{"formula": "Ru2Al3 intermetallic", "sg": "I4/mmm, No. 139", "case": "vacancy-mediated migration of Rh, on Ru's site, paired with a vacancy of Ru", "xc": "r2SCAN", "net atomic charge of Rh from Bader analysis, lowest-energy state [e]": -2.89, "Rh magnetic moment in the lowest-energy configuration [Bohr magnetons]": 0, "defect-induced volume change upon relaxation, lowest-energy state [Å^3]": -1.6, "nearest rhodium-aluminum separation in the lowest-energy state [angstrom]": 2.50, "nearest rhodium-ruthenium separation in the lowest-energy state [angstrom]": 2.99}
{"formula": "the aqueous equilibrium [VO(OH)3] + C6H8O7 ⇌ [VO(C6H6O7)(OH)(H2O)] + H2O", "case": "ligand, in any protonation state: citrate", "xc": "r2SCAN-D4/SMD//B3LYP-D4 with no outer waters", "remark": "not checked against measurements, and ωB97M-V/SMD's mean absolute error on binding constants is 9.3 log units", "log_10 K (25 °C)": 2.3}
{"formula": "Si(110), with one H on each top Si atom", "case": "etch step (*Si)(*SiH)2Si• + CH3Cl(g) → (*Si)(*SiH)2SiCl + CH3(g) (the dangling bond taking Cl from CH3Cl), 1.25 nm² cell", "xc": "r2SCAN+rVV10", "change in outward dipole moment per cell from the initial surface to the transition state [e Å]": 0.19, "Hirshfeld charge of the reacting Si in the TS [e]": 0.05, "Hirshfeld charge of the reacting C in the TS [e]": -0.08, "Hirshfeld charge of the reacting Cl in the TS [e]": -0.04, "outward surface dipole change per cell from before to after the step, with any gas-phase product removed [e Å]": -0.10}
{"formula": "reaction Ru(dmbd)(CO)3* → Ru(dmbd)(CO)2* + CO* on Ru(0001) precovered with 3.8 NH per nm²", "case": "1.59 nm² cell, dmbd: 2,3-dimethylbutadiene", "xc": "r2SCAN+rVV10//rev-vdW-DF2", "remark": "the same calculation in rev-vdW-DF2 missed its lab check on clean surfaces' barriers; a ligand is bound by another atom than usual", "reaction barrier measured from the adsorbed reactant [eV]": 0.29}